DFT results

A neutral missing tungsten atom (VW) (site 1 of 3) in W<sub>5</sub>Mo<sub>3</sub> (P4/mmm) (32-atom host supercell, Mo-rich regime) was studied in HSE06 hybrid DFT (remark: doubtful: it includes the strain energy of another functional's geometry), where its formation enthalpy equals 4.0 eV. A neutral missing selenium atom (VSe) in MgZn<sub>5</sub>S<sub>5</sub>Se (P3m1) (48-atom supercell, referenced to the pure elements) was studied in r2SCAN+rVV10, where its formation enthalpy equals 3.8 eV.